Computed values

When monoclinic Ag2IrF6 in C2/m, monoclinic is calculated with r2SCAN, the ΔEf is -1.49 eV/atom.

When monoclinic Ca2Pd2Ga in C2/c, monoclinic is calculated with r2SCAN, the ΔEf is -0.80 eV/atom.

We ran r2SCAN on rhombohedral CaBi3O6 in R-3, rhombohedral and found that its ΔEf is -1.56 eV/atom.

We ran r2SCAN on tetragonal TcCo2Ga4 in P4/mmm, tetragonal and found that its ΔEf is -0.18 eV/atom.

When rhombohedral Ti3MnFe2Co2 in R-3m, rhombohedral is calculated with r2SCAN, the ΔEf is -0.28 eV/atom.

When tetradymite (Bi2Te2S) is calculated with r2SCAN+rVV10, the ΔEf is -0.34 eV/atom.

We ran r2SCAN+rVV10 on Pt2Zn3Sn2 in P63/mmc and found that its ΔEf is -0.47 eV/atom.

We ran r2SCAN+rVV10 on trigonal Na25Bi3O18 in P-3, trigonal and found that its ΔEf is -1.33 eV/atom.

When D019 WIr3 is calculated with r2SCAN, the ΔEf is -0.37 eV/atom.

When monoclinic RhV2Se4 in C2/m, monoclinic is calculated with r2SCAN, the ΔEf is -0.82 eV/atom.

Experiment gives Ni2Si (Pnma) a formation enthalpy of -132 kJ/mol (anti-PbCl2 type, low-temperature form, 298 K). We ran r2SCAN on orthorhombic dinickel silicide and found that its ΔEf is -0.53 eV/atom.

We ran r2SCAN+rVV10 on orthorhombic vanadium antimonate (VSbO4) in Pnna, orthorhombic and found that its ΔEf is -2.11 eV/atom.

In the lab, ZrO2 (P21/c) shows a formation enthalpy of -3.8023 eV/atom (baddeleyite). We ran r2SCAN+rVV10 on monoclinic ZrO2 in P21/c and found that its ΔEf is -3.80 eV/atom.

When SrPtSb2 in Cmcm is calculated with r2SCAN+rVV10, the ΔEf is -0.84 eV/atom.

In experiments on GaTe (C2/m), the formation enthalpy is -78 kJ/mol (298 K, calorimetry). When hexagonal gallium telluride is calculated with r2SCAN+D4, the ΔEf is -0.42 eV/atom.

When Ag2HgGeTeS3 in Cm is calculated with r2SCAN+rVV10, the ΔEf is -0.22 eV/atom.